First-principles data

Crystal; Space group; System; Method; Result
Rb2Zn3F8; R-3m; (0001) surface; r2SCAN+rVV10; surface formation energy 0.35 J m-2
Mo4N3; No. 194; -; r²SCAN; bulk modulus B 350 GPa